Simulation summary

crystal; system; method; remark; initial average ICOHP of the back bonds to fluorine and oxygen left intact by the modification, for surface zinc that binds 1 of the introduced fluorine atoms [eV]; ICOHP averaged over the intact back bonds from surface Zn carrying 1 added F to its F and O neighbors, after modification [eV]
fluorinated (0001) surface of wurtzite ZnO (initial bridging F coverage 5.6 nm⁻²) at an adsorbed HF coverage of 7.4 nm⁻²; 1.08 nm² surface cell; r2SCAN+rVV10; "a rebuilt layer, which a real surface needn't reach; from a provisional projection; the polar slab has an unscreened field"; -1.75; -1.84